LDA on r2SCAN+rVV10 geometries run on (001)-oriented polar orthorhombic Hf0.5Zr0.5O2 (space group Pca2_1) between short-circuited (110)-oriented molybdenum electrodes, single-domain cation-ordered film of 8 cation layers, sharp interfaces, bcc Mo electrodes strained to the film lattice, P relative to cubic fluorite (remark: the same calculation in HSE06 missed its lab check) finished: Φ_n (P pointing away from the interface) = 1.32 eV, n-type SBH (polarization into the interface) = 1.12 eV, hole Schottky barrier height with polarization pointing away from the interface = 2.66 eV, hole injection barrier at the electrode to which the polarization points = 2.87 eV
RPBE on r2SCAN+rVV10 geometries run on (111)-oriented polar orthorhombic Hf0.5Zr0.5O2 (space group Pca2_1) between short-circuited (0001)-oriented ruthenium electrodes, 6 cation planes thick, ordered alloy, hcp Ru strained to fit the film, abrupt single-domain model, polarization counted from cubic fluorite, with W in place of all the outermost cations and 1 O added for each outermost cation at its top interface, polarized away from the top interface (remark: the same calculation in HSE06 missed its lab check; the film became distorted at an interface) finished: Φ_n (P pointing away from the interface) = 1.57 eV, n-type SBH (polarization into the interface) = 1.78 eV, hole Schottky barrier height with polarization pointing away from the interface = 2.50 eV, hole injection barrier at the electrode to which the polarization points = 2.29 eV